Calculated properties

Q: What does r2SCAN give for Pd3Sn2As [Cmc21]?
A: The volume is 19 Å³ per atom.

Q: What does r2SCAN give for the (1 0 0) surface plane of BaCuSeF [P4/nmm]?
A: The surface energy is 0.5 J/m².

Q: What does strained cells' levels (r²SCAN, without spin-orbit coupling) give for Ca₃SnSe₄ [R3̄m] (temperature: 600, bands: hse06, carriers: holes, doping: 19)?
A: The holes' deformation potential is 1.5 eV.

Task: estimate the r2SCAN result for Ni₃B [Pnma].
Answer: phonon-limited resistivity at 300 K along the best direction in r2SCAN 14.05 μΩ cm

Q: What does r2SCAN give for SrAlGeH [P3m1]?
A: The density is 4.02 g/cm³, the energy above competing phases is -60 meV/atom and the cohesive energy is 3.51 eV/atom.

Task: estimate the an independent-particle absorption spectrum (r²SCAN, shifted to HSE06's gap) result for Bi₂TiO₅ [Cmc2₁] (gap: HSE06, wavelength: 589, thickness: 500).
Answer: calculated height of the onset of absorption above the band gap 0.13 eV, refractive index at 589 nm 2.24 and birefringence at 589 nm 0.030

Q: What does r2SCAN give for La₃RhSn [Pnma]?
A: The shear modulus is 11 GPa and the Young's modulus is 32 GPa.

Task: estimate the r2SCAN result for Cs₃Ta(O₂)₄ [I4̄2m].
Answer: formation energy -1.6 eV per atom

Q: What does r2SCAN give for Y₂NpS₃ [I4/mmm]?
A: The shear modulus is 51 GPa and the Young's modulus is 129 GPa.

Q: What does PET-MAD, anharmonic (SCPH), on a structure that the potential relaxed and DFT didn't give for chalcopyrite AgAlS₂ [I4̄2d] (temperature: 300)?
A: The anharmonicity σ, without zero-point motion, at 300 K by SCPH in a learned potential is 0.25.

Task: estimate the r²SCAN+U result for CuCrSbO₆ [P4₂nm].
Answer: shear modulus 89 GPa and Young's modulus 235 GPa

Q: What does r²SCAN+rVV10 give for Ca3Au2Bi2 [Immm]?
A: The volume is 28 Å³ per atom.

Task: estimate the G₀W₀@HSE06 result for LiNi₃O₄ [C2/m] (start: HSE06).
Answer: band gap by G0W0 from HSE06 1.97 eV, least direct gap within one spin by G0W0 from HSE06 2.44 eV, splitting of the conduction edge between the spins by G0W0 from HSE06 0.66 eV and splitting of the valence edge between the spins by G0W0 from HSE06 0.37 eV

Task: estimate the r2SCAN result for K₂BeF₄ [Pnma].
Answer: shear modulus 19 GPa and Young's modulus 48 GPa

Task: estimate the r²SCAN+rVV10 result for NaCd2 [P6/mmm].
Answer: density 5.93 g/cm³, energy above competing phases 23 meV/atom, cohesive energy 1.36 eV/atom and states at Fermi level 0.35 per eV per atom

Task: estimate the r2SCAN result for IrIn [Pm3̄m].
Answer: density 15.20 g/cm³, energy above competing phases 91 meV/atom, cohesive energy 4.88 eV/atom and states at Fermi level 0.57 per eV per atom